First-principles data

rSCAN predicts that KAgCl3 in R-3c (started as R-3c) has a near-Fermi-level density of states (DOS, window half-width ≈ 0.2 eV) of 0.269 states/eV per atom.